r2SCAN + spin-orbit coupling run on Mg2ZnO3 (space group Cmc21), holes finished: (PF/τ)_max (300 K) = 14 ×10¹⁰ W/(m K² s), (PF/τ)_max (600 K) = 28 ×10¹⁰ W/(m K² s), (PF/τ)_max (900 K) = 31 ×10¹⁰ W/(m K² s)
HSE06 + spin-orbit coupling run on pyrochlore bismuth pyrostannate, holes finished: (PF/τ)_max (300 K) = 24 ×10¹⁰ W/(m K² s), (PF/τ)_max (600 K) = 25 ×10¹⁰ W/(m K² s), (PF/τ)_max (900 K) = 22 ×10¹⁰ W/(m K² s)
r2SCAN + spin-orbit coupling run on β-magnesium silver antimonide (space group P4/nmm), electrons (remark: The undoped crystal's own electrons and holes change the coefficient by 10 μV/K or more up to 10²¹ per cm³ at 300 K, up to 10²¹ at 600 K and up to 10²¹ at 900 K, and the second set's often at heavier doping and lower temperature too. Those values, of which some even have their sign reversed, hang on the overlap, and on giving electrons and holes the same relaxation time. r2SCAN can close a real gap. HSE06 gives these bands no gap) finished: (PF/τ)_max (300 K) = 0.64 ×10¹⁰ W/(m K² s), (PF/τ)_max (600 K) = 3.3 ×10¹⁰ W/(m K² s), (PF/τ)_max (900 K) = 7.8 ×10¹⁰ W/(m K² s)
r2SCAN + spin-orbit coupling run on La2MgGeO6 (space group R-3), electrons finished: (PF/τ)_max (300 K) = 9.2 ×10¹⁰ W/(m K² s), (PF/τ)_max (600 K) = 15 ×10¹⁰ W/(m K² s), (PF/τ)_max (900 K) = 15 ×10¹⁰ W/(m K² s)
r2SCAN + spin-orbit coupling run on zinc difluoride (space group Pbcn), electrons finished: (PF/τ)_max (300 K) = 2.8 ×10¹⁰ W/(m K² s), (PF/τ)_max (600 K) = 7.8 ×10¹⁰ W/(m K² s), (PF/τ)_max (900 K) = 14 ×10¹⁰ W/(m K² s)
r2SCAN + spin-orbit coupling run on 3R-tungsten diselenide, holes (remark: The undoped crystal's own electrons and holes change the coefficient by 10 μV/K or more up to 10¹⁸ per cm³ at 900 K, and the second set's often at heavier doping and lower temperature too. Those values hang on the gap, and on giving electrons and holes the same relaxation time. r2SCAN usually makes a gap too narrow. HSE06 gives these bands a gap of 1.36 eV) finished: (PF/τ)_max (300 K) = 9.2 ×10¹⁰ W/(m K² s), (PF/τ)_max (600 K) = 24 ×10¹⁰ W/(m K² s), (PF/τ)_max (900 K) = 39 ×10¹⁰ W/(m K² s)
r2SCAN + spin-orbit coupling run on SrLaScO4 (space group Cmc21), holes finished: maximum S²σ/τ at 300 K for abs(S) ≥ 100 μV/K = 9.6 ×10¹⁰ W/(m K² s)
r2SCAN + spin-orbit coupling run on alpha-lithium orthoborate, electrons finished: (PF/τ)_max (300 K) = 3.6 ×10¹⁰ W/(m K² s), (PF/τ)_max (600 K) = 10 ×10¹⁰ W/(m K² s), (PF/τ)_max (900 K) = 18 ×10¹⁰ W/(m K² s)
HSE06 + spin-orbit coupling run on SrAgAsO4 (space group Cmcm), holes finished: (PF/τ)_max (300 K) = 21 ×10¹⁰ W/(m K² s), (PF/τ)_max (600 K) = 47 ×10¹⁰ W/(m K² s), (PF/τ)_max (900 K) = 62 ×10¹⁰ W/(m K² s)
r2SCAN + spin-orbit coupling run on hexagonal Sb2Te (space group P-3m1), holes (remark: The undoped crystal's own electrons and holes change the coefficient by 10 μV/K or more up to 10¹⁹ per cm³ at 300 K, up to 10²⁰ at 600 K and up to 10²⁰ at 900 K, and the second set's often at heavier doping and lower temperature too. Those values, of which some even have their sign reversed, hang on the gap, and on giving electrons and holes the same relaxation time. r2SCAN usually makes a gap too narrow) finished: (PF/τ)_max (300 K) = 14 ×10¹⁰ W/(m K² s), (PF/τ)_max (600 K) = 25 ×10¹⁰ W/(m K² s), (PF/τ)_max (900 K) = 26 ×10¹⁰ W/(m K² s)
HSE06 + spin-orbit coupling run on norsethite barium magnesium carbonate (space group R-3c), electrons finished: (PF/τ)_max (300 K) = 6.7 ×10¹⁰ W/(m K² s), (PF/τ)_max (600 K) = 20 ×10¹⁰ W/(m K² s), (PF/τ)_max (900 K) = 34 ×10¹⁰ W/(m K² s)
HSE06 + spin-orbit coupling run on C6H3CsN2O6 (space group P-1), holes (remark: The holes are so heavy that they may hop rather than move in bands, which the calculation assumes) finished: (PF/τ)_max (300 K) = 5.0 ×10¹⁰ W/(m K² s), (PF/τ)_max (600 K) = 5.4 ×10¹⁰ W/(m K² s), (PF/τ)_max (900 K) = 5.4 ×10¹⁰ W/(m K² s)